{"compound": "fluorite-type PtGa2", "space_group": "Fm-3m", "method": "DFT-PBEsol", "remark": "metallic, and in good metals electrons carry most of the heat", "electronic thermal conductivity by Wiedemann Franz at 300 K (r2SCAN) [W/(m K)]": 68.00, "Debye mean of the sound speeds [km/s]": 1.66, "highest sound speed in any direction [km/s]": 4.01, "lowest sound speed in any direction [km/s]": 1.21, "acoustic impedance of a polycrystal [MRayl]": 41.8, "least lattice thermal conductivity at 300 K by Cahill's model [W/(m K)]": 0.54}
{"compound": "Ti2VC3", "space_group": "I4/mmm, tetragonal", "method": "DFT-r2SCAN", "remark": "metallic, and in good metals electrons carry most of the heat", "electronic thermal conductivity by Wiedemann Franz at 300 K (PBEsol) [W/(m K)]": 25.00, "Debye mean of the sound speeds [km/s]": 6.95, "highest sound speed in any direction [km/s]": 10.57, "lowest sound speed in any direction [km/s]": 6.07, "acoustic impedance of a polycrystal [MRayl]": 53.8, "least lattice thermal conductivity at 300 K by Cahill's model [W/(m K)]": 1.71}